Simulation summary

At the WC level, IrNi(001) (I4₁/amd) (11.2 Å film) shows a work function φ of 5.42 eV.

At the DFT (PBEsol) level, ScZrSe(100) (P4/nmm) (11.3 Å film) shows a work function φ of 3.40 eV.

At the DFT (r2SCAN) level, a slab cut parallel to the (001) plane of ScPdGa (about 8 Å thick, with Al for the outermost Ga) shows a work function φ of 4.29 eV.

According to hybrid DFT (HSE06), Ta₂Rh₂In(101) (I4/mmm) (9.3 Å film) has a work function φ of 4.12 eV.

According to DFT (PBEsol), a slab cut parallel to the (010) plane of Sc₂Ni₂Zn (about 8 Å thick (on the ordered crystal's own axes), with Pt for the outermost Ni) has a work function φ of 4.17 eV.

At the hybrid DFT (HSE06) level, the (0001) surface of V3N2 (R-3c) (7.1 Å film) shows a work function φ of 5.27 eV.

According to DFT (r2SCAN), PdAu₂Al₆(001) (Immm) (19.0 Å film) has a work function φ of 4.65 eV.

At the DFT (PBEsol) level, Nb₅W₄Mo(110) (P4/mmm) (9.1 Å film) shows a work function φ of 4.65 eV.

At the hybrid DFT (HSE06) level, MgFeRhPt(110) (F4̄3m) (6.4 Å film) shows a work function φ of 4.29 eV.

At the DFT (PBEsol) level, PbSnSe₂(112̄0) (R3̄m) (10.6 Å film) shows a work function φ of 4.18 eV.

According to DFT (LDA), Ni₃Ge(100) (I4/mmm) (9.0 Å film) has a work function φ of 4.87 eV.

According to DFT (r2SCAN), the (100) surface of Sc4IrBi2 (I4/mcm) (11.0 Å film) has a work function φ of 3.89 eV.

According to vdW-DF3-opt2, LaAgCuGe₂(100) (I4̄m2) (6.4 Å film) has a work function φ of 4.15 eV.

At the DFT (r2SCAN) level, α-Sr₂VO₄(001) (I4/mmm) (12.6 Å film) shows a work function φ of 1.96 eV.

At the DFT (PBEsol) level, SrPtAuAl₅(100) (Imm2) (10.3 Å film) shows a work function φ of 4.14 eV.

At the optB88-vdW level, the (100) surface of InGa3 (I4/mmm) (8.1 Å film) shows a work function φ of 4.04 eV.